DFT results

the monoclinic La6Te3SeS2(010) surface [C2/m] (12.9 Å thick film) was studied in EV93, where its WF equals 2.14 eV. Within r2SCAN, Sc substituting for Ta (14-fold site) in Ta5Al3 [Fmmm] (1 in 20) is found to have a substitutional energy of 0.51 eV. The (101) surface of HfSb2 [I4/mcm] (6.8 Å film) was studied in optB88-vdW, where its DOS near EF (about ±0.2 eV) equals 0.548 states/eV per atom. A Pd dopant on a Cu site (site 3 of 3) in monoclinic ScHf2Cu9 [C2/m] (substituted fraction x = 1/27) was studied in r2SCAN, where its DOS near EF (about ±0.4 eV) equals 0.742 states/eV per atom. A C dopant on an O site in rhombohedral Y3ScO [R-3m] (substituted fraction x = 1/7) was studied in r2SCAN, where its substitutional energy equals 5.26 eV. Within LDA, AgGaP2Se4S2 [C2] (remark: doubtful: it includes the strain energy of another functional's geometry) is found to have an E_f of -0.24 eV atom⁻¹. the tetragonal WIr5Al4(110) surface [P4/mmm] (8.2 Å thick film) was studied in rev-vdW-DF2, where its WF equals 5.26 eV. Within PBEsol, the (010) surface of In4Bi [C2/m] (7.0 Å film) is found to have a WF of 4.04 eV.